Crystal, Space group, Theory, Result
LiCrMo2O8, P-1, r2SCAN+U, abs(CQ) for Cr 2.63 MHz; highest Cr NQR frequency 1.43 MHz
cordylite (NaBaCe2C4O12F), -, r2SCAN+U, abs(CQ) for Ba 48.2 MHz; highest Ba NQR frequency 24.1 MHz; Vzz at the F nucleus 3.55 ×10²¹ V/m²; asymmetry parameter η of the F EFG tensor 0.00
C14H14Cl2Zr, C2/c, r2SCAN+rVV10, abs(CQ) for Cl 16.4 MHz; highest Cl NQR frequency 9.12 MHz
Al4GaMo, "P6_322, No. 182", r2SCAN meta-GGA, abs(CQ) for Ga 13.5 MHz; highest Ga NQR frequency 6.75 MHz
TaZrTe4, "P-3m1, No. 164", r2SCAN+rVV10, abs(CQ) for Ta 1541 MHz; highest Ta NQR frequency 330 MHz
MgCoIO6, P312, r2SCAN meta-GGA, abs(CQ) for Co 8.44 MHz; highest Co NQR frequency 1.81 MHz; Vzz at the I nucleus 4.00 ×10²¹ V/m²; asymmetry parameter η of the I EFG tensor 0.00; abs(CQ) for I 66.5 MHz; highest I NQR frequency 19.9 MHz
Co2KAs2, "I4/mmm, No. 139", r2SCAN meta-GGA, abs(CQ) for Co 10.8 MHz; highest Co NQR frequency 2.31 MHz; Vzz at the As nucleus -4.17 ×10²¹ V/m²; asymmetry parameter η of the As EFG tensor 0.00; abs(CQ) for As 31.3 MHz; highest As NQR frequency 15.7 MHz
hexagonal DyO3H3, -, r2SCAN meta-GGA, abs(CQ) for H 0.312 MHz; highest H NQR frequency 0.235 MHz
Ga2CoTeO6, "C2/c, No. 15", r2SCAN+U, abs(CQ) for Ga 18.5 MHz; highest Ga NQR frequency 10.3 MHz; Vzz at the Te nucleus -34.5 ×10²¹ V/m²; asymmetry parameter η of the Te EFG tensor 0.46
NiNbAs2, "Pnma, No. 62", r2SCAN meta-GGA, abs(CQ) for Ni 10.9 MHz; highest Ni NQR frequency 5.66 MHz
MoBiO4, "Pnc2, No. 30", r2SCAN+U, abs(CQ) for Mo 2.31 MHz; highest Mo NQR frequency 0.630 MHz
Ga3VTi5, "P6_3/mcm, No. 193", r2SCAN meta-GGA, abs(CQ) for Ga 7.77 MHz; highest Ga NQR frequency 4.13 MHz